First-principles data

* BiTi₂Sb₃ (space group Fmm2, no. 42), +1% equibiaxial strain in (001), other strain components zero: vdW-DF DOS near EF (about ±0.2 eV) 0.441 states/eV per atom, E(ε) − E(0) 2.433 meV atom⁻¹, average of the two in-plane principal stresses (tension taken as positive) 1.514 GPa
* Ag₂Pd₃ (space group P4/mmm, no. 123): AM05 DOS near EF (about ±0.2 eV) 0.856 states/eV per atom
* Pt₃Ag₂IrMo₂ (space group Pmm2, no. 25), uniaxially strained by -1% along [001]: r²SCAN DOS near EF (about ±0.2 eV) 0.890 states/eV per atom, E(ε) − E(0) 1.131 meV atom⁻¹, uniaxial stress σ (positive in tension) -2.424 GPa
* Ag₃Ru₄W (space group I4/mmm, no. 139): HSEsol DOS near EF (about ±0.2 eV) 0.664 states/eV per atom
* Hf2PdNi3Al2 (space group P3m1): r²SCAN DOS near EF (about ±0.2 eV) 0.565 states/eV per atom
* CrB-type YSi: HSE DOS near EF (about ±0.2 eV) 0.421 states/eV per atom, Fermi-surface average of vF 5.202 10⁵ m/s, Hill-averaged shear modulus GH 72.32 GPa, aggregate Young's modulus Y (VRH) 172.8 GPa, Poisson's ratio (Hill) 0.195, longitudinal acoustic velocity (polycrystalline average) 6.506 km s⁻¹
* Pt₆MnCr (space group P4/mmm, no. 123), -1% isotropic strain within the (110) plane: r²SCAN DOS near EF (about ±0.2 eV) 1.056 states/eV per atom, spin polarization near EF 42.11 %, largest atomic spin magnetic moment 4.064 μ_B, average of the two in-plane principal stresses (tension taken as positive) -3.629 GPa
* Ag4Al (space group R-3m): LDA DOS near EF (about ±0.2 eV) 0.278 states/eV per atom